DFT results

r2SCAN with half a core hole run on a-InGaZnO4 model prepared by cooling at 270 K/ps, O atom (neighbours Zn at 1.97 Å (which has 4 O), Zn at 1.97 Å (4 O), Zn at 2.05 Å (4 O), In at 2.20 Å (6 O)), defect-free, melt-quenched sample 4, broadened by 1 eV, energy scale aligned to the experimental peak of ZnO (remark: such values missed their lab check; a learned potential made the glass) finished: photon energy at which the O K-edge absorption cross section first reaches 0.25 Mb = 531.95 eV, centre of gravity of the oxygen K-edge X-ray absorption spectrum over 528–548 eV = 538.74 eV, energy of the 1st of 3 peaks in the oxygen K-edge X-ray absorption spectrum = 535.1 eV, energy of the 2nd of 3 maxima in the oxygen K-edge X-ray absorption spectrum = 543.6 eV, O K-edge absorption peak energy (3rd of 3 peaks) = 546.2 eV